{"compound": "orthorhombic MnPd₅", "space_group": "Cmmm, #65", "method": "DFT-LDA", "calculated energy band gap [eV]": 0.00}
{"compound": "HfTiSe4", "space_group": "P-1", "method": "HSE06+D3(BJ)", "remark": "doubtful: the cells may differ in a second way, such as a distortion that only some of them made, so their differences needn't come from the stated change", "calculated energy band gap [eV]": 0.46}
{"compound": "monoclinic Ag₄Au₃In₂", "space_group": "C2/m, #12", "method": "HSE", "calculated energy band gap [eV]": 0.00}
{"compound": "hexagonal ordered ScP₀.₅Sb₀.₅", "space_group": "P6₃/mmc, #194", "method": "GGA-PBEsol", "calculated energy band gap [eV]": 0.00}
{"compound": "rhombohedral caesium lead bromide", "space_group": "R-3c, #167", "method": "HSE", "calculated energy band gap [eV]": 2.66}
{"compound": "monoclinic C₄H₃N₃", "space_group": "Pc, #7", "system": "+4.5% [001] uniaxial strain, lateral dimensions fixed", "method": "HSE06+D3", "calculated energy band gap [eV]": 5.53}
{"compound": "trigonal MoSe₈Sn₃", "space_group": "P3m1, #156", "system": "in the MoSn₃S₈ lattice", "method": "HSE", "calculated energy band gap [eV]": 0.00}
{"compound": "CuAgGa2Se4", "space_group": "Fmm2", "method": "PBEsol+D3(BJ)", "calculated energy band gap [eV]": 0.00}